indium disilicate (P2_1/m) by DFT-r2SCAN (remark: doubtful) => hole eff. mass (directional harmonic avg.) 3.711 m_e
alpha-Bi2SeO5 (Aem2) by DD-RSH-CAM => computed band gap Eg 4.95 eV
intermetallic Ni5Sn (R32), spins alternating (10-10) planes by DFT-HSE06 => computed band gap Eg 0.00 eV
CaBi2O6 (calcium bismuth oxide) (P-31m), +1% biaxial strain in the (10-10) plane, other dimensions held by DFT-PBEsol => CBM effective mass 0.33 m_e
Ca2UCdO6 (calcium uranium cadmium oxide) (Fm-3m) by SCAN+rVV10 (remark: doubtful) => hole eff. mass (directional harmonic avg.) 1.103 m_e
SnSi7C3Ge5 (R3m) by r²SCAN+SOC => average DOS within approximately ±0.4 eV of the Fermi level 0.087 states/eV per atom
BaIrGeO6 (P312) by SevenNet-l3i5 (machine-learned potential) => ΔHf -1.55 eV/atom
L10 VRh, +1% uniaxial strain along [100] by PET-OMat-S (machine-learned potential) => strain-induced change in total energy 1.159 meV/atom, uniaxial normal stress (compression negative) 2.751 GPa
La3Te4 (I-43d), +2% uniaxial strain along [110] by DFT-r2SCAN => ρ 6.665 g cm⁻³, mean distance to the closest neighbouring atom 3.269 Å, smallest first-neighbour distance of tellurium 3.259 Å, distance from tellurium to the furthest atom in its first coordination sphere 3.736 Å, mean strain normal to the load axis -0.619 %
ordered In0.5Sc0.5N (P3m1) by DFT-HSE06 => energy per atom referenced to the P-3m1-ordered phase with 50% unlike pairs 2.603 meV/atom
TiRuRhTl (F-43m) by DFT-PBEsol => single-crystal elastic constant C44 85.56 GPa, ν (Hill average) 0.339, longitudinal sound speed in the polycrystalline material 4.996 km s⁻¹, speed of sound (shear waves, polycrystal) 2.465 km s⁻¹, Debye temperature ΘD from the average sound velocity 330.1 K
Ga3Al2P4As (R3m) by DFT-PBEsol => CBM effective mass 0.35 m_e
intermetallic IrMn7 (Fm-3m) by DFT-PBEsol (remark: doubtful) => ΔHf -0.03 eV/atom
Cu2HgSnSSe3 (Cm), -1.5% uniaxial strain along [001], other dimensions held by r²SCANh => computed band gap Eg 0.38 eV
BaEuCu2Se2F2 (P4mm), -1% biaxial strain in the (001) plane by DFT-HSE06 => maximum local spin moment 6.715 Bohr magnetons
SbSe2 (Pa-3) by DFT (LDA) => average DOS within approximately ±0.4 eV of the Fermi level 0.777 states/eV per atom
ZrTa2SiC4 (R3m) by DFT-r2SCAN => ΔHf -0.40 eV/atom
HfRu2Cu (P4/mmm), at 8 GPa by DFT-r2SCAN => relative volume change -3.317 %
intermetallic Mn2FePt9 (P-3m1) by MS-B86bl => average DOS within approximately ±0.4 eV of the Fermi level 0.715 states/eV per atom, spin polarisation of the electronic states near the Fermi level 9.34 %, maximum local spin moment 3.985 Bohr magnetons
ordered InP0.2As0.8 (I4/mmm) by AM05 => computed band gap Eg 0.00 eV
chromium monoboride (Cmcm), +4.5% shear strain between [001] and [010] by HSE12s => computed band gap Eg 0.00 eV; vs measured: unstrained CrB (orthorhombic, Bf type, Cmcm): band gap 0 eV (metallic, no gap)
orthorhombic zinc germanium nitride (Pna2_1), +0.75% uniaxial strain along [100] by DFT-PBEsol => CBM effective mass 0.18 m_e
Ni5FeCo4 (P4/mmm), on the lattice of Mn5FeCo4 by DFT (LDA) => average DOS within approximately ±0.2 eV of the Fermi level 1.872 states/eV per atom, spin polarisation of the electronic states near the Fermi level -77.50 %, maximum local spin moment 2.792 Bohr magnetons
K3AlF6 (R-3) by DFT-HSE06 => mean atomic volume 15.9 Å³ per atom
AgCuZnSnSe4 (C2), C2 order by vdW-DF3-opt1 (remark: doubtful: it includes the strain energy of another functional's geometry) => ΔHf -0.31 eV/atom
Ti2SiBiTe2 (P-4m2) by r²SCAN+D3(BJ) => mean atomic volume 21.1 Å³ per atom
TiRuO3 (titanium ruthenium oxide) (R-3m) by DFT-r2SCAN => mean atomic volume 10.8 Å³ per atom
MgGe2 (P6/mmm) by DFT-PBEsol => mean atomic volume 18.8 Å³ per atom
B8 aluminum phosphide, -0.75% biaxial strain in the (11-20) plane by WC => average DOS within approximately ±0.2 eV of the Fermi level 0.152 states/eV per atom, average electron speed at the Fermi level 6.426 10⁵ m/s
BaBi2HfO6 (R3), +2.25% shear strain between [0001] and [1-100] by DFT-PBEsol (remark: doubtful) => CBM effective mass 0.83 m_e
intermetallic Ir2AgCu3Al2 (R3m), -1% biaxial strain in the (0001) plane by DFT-r2SCAN => computed band gap Eg 0.00 eV
intermetallic PtAg2Sn4 (C2/m) by DFT-PBEsol => computed band gap Eg 0.00 eV